Computed values

eta-Ti4Cu2O; SOGGA; average DOS within approximately ±0.4 eV of the Fermi level 0.930 states/eV per atom; near-E_F spin polarization -5.55 %; highest spin magnetic moment among all atomic sites 0.221 μ_B
YCuS2 (P3m1, trigonal), (11-20)-oriented surface, d_slab = 7.7 Å; SevenNet-l3i5+D3(BJ) (machine-learned potential); surface energy γ 1.0 J/m2
BaFeRhP2 (I-4m2), neutral Fe-on-Rh antisite, 25-atom cell, from the pure elements; vdW-DF-cx (remark: doubtful: it includes the strain energy of another functional's geometry); E_f 0.1 eV
Hf3Zr3NiSb2 (P31m, trigonal); r²SCAN; average DOS within approximately ±0.4 eV of the Fermi level 0.652 states/eV per atom
BiSbSTeSe (Cm, monoclinic); PET-OMat-S+D3(BJ) (machine-learned potential); G_Hill 15.82 GPa; Young's modulus (Voigt–Reuss–Hill average) 40.68 GPa; highest Γ-point phonon frequency of the simulation cell 225.8 cm⁻¹; alloy formation enthalpy from the Cm parent compounds BiSbSTe2 and BiSbSSe2 9.438 meV/atom; VRH Poisson's ratio 0.286
zirconium ditelluride (ZrTe2) (R-3m, rhombohedral), atomically thin sheet, layer count 1; r²SCAN+D3(BJ)-ATM+SOC (remark: doubtful); electron work function 4.9 eV
SrB2PbO6 (R-3), neutral Sr vacancy, 40-atom cell; r²SCAN; avg. 1NN radial relaxation around the defect (+ outward, − inward) 0.051 Å; maximum change in position of a host atom 0.062 Å
Pd8SbSe2 (C2/m, monoclinic); r²SCAN+SOC; average DOS within approximately ±0.4 eV of the Fermi level 0.509 states/eV per atom
HfTiN2 (P-3m1, trigonal), Ta_Hf (site 2 of 2), with 11.1% tantalum; r²SCAN; average DOS within approximately ±0.4 eV of the Fermi level 0.363 states/eV per atom
CoAlCl6, Ge_Co in a sheet, site fraction 1/4; HSE (remark: doubtful); IP 7.5 eV
Y2PtZn5 (P21/m, monoclinic), neutral Zn_Pt, 32-atom supercell, referenced to the pure elements; r²SCAN+D3(BJ)-ATM+SOC (remark: doubtful: it includes the strain energy of another functional's geometry); E_f 1.4 eV
Pt5SSe4Te5 (P3m1, trigonal), neutral Vac_Te (site 4 of 5), 45-atom simulation cell; HSE; average DOS within approximately ±0.4 eV of the Fermi level 0.259 states/eV per atom
Pd5Cu4 (I4/mmm, tetragonal), (101)-oriented surface, d_slab = 10.1 Å; r²SCAN; average DOS within approximately ±0.2 eV of the Fermi level 0.862 states/eV per atom
Mo12Ir2PtAl (Pmm2, orthorhombic), neutral Vac_Ir (site 1 of 2), 32-atom simulation cell; HSE; average DOS within approximately ±0.4 eV of the Fermi level 0.667 states/eV per atom
AgZn2AlSe4 (I-42m, tetragonal), Ga_Al, site fraction 1/5; r²SCAN-L (remark: doubtful: it includes the strain energy of another functional's geometry); substitutional energy 0.8 eV
RbAlS2 (Ama2, orthorhombic), (110)-oriented surface, d_slab = 13.1 Å; HSE12+SOC (remark: doubtful: it includes the strain energy of another functional's geometry); surface energy γ 0.6 J/m2